HSE06 hybrid DFT run on V_O near the GeO₂/Ge(001) interface, 2.7 Å into the amorphous GeO2 from interface 1, at a site bonded to 2 Ge (remark: one site in one model) finished: net spin magnetic moment in charge state 0 = 0.00 μB, R_min(Ge-Ge) across the vacancy (charge 0) = 2.55 Å
PBEsol on r2SCAN geometries run on amorphous SiO2 between Ru(0001) electrodes with 1.1 more O per nm², O vacancy (3.8 Å into the amorphous SiO2 from the electrode's outer plane; nearest its centre are Si at 1.2 Å, Si at 1.4 Å and O at 2.1 Å) in a stack (remark: atoms' shifts narrowly missed their lab check; one small model of the interface) finished: initial-state shift in the 2p binding energy of one silicon atom caused by the defect centered 1.2 Å away = -0.36 eV, initial-state shift in the 2p binding energy of one silicon atom caused by the defect centered 1.4 Å away = -0.15 eV, initial-state shift in the 1s binding energy of one oxygen atom caused by the defect centered 2.1 Å away = -0.65 eV, initial-state shift in the 1s binding energy of one oxygen atom caused by the defect centered 2.4 Å away = 0.03 eV, defect-induced ΔEB(O 1s) (initial state, one atom 2.5 Å from the defect center, lower of 2 distinct values there) = -0.17 eV, initial-state O 1s BE shift due to the defect for the atom with the higher of 2 distinct values 2.5 Å from its center = -0.03 eV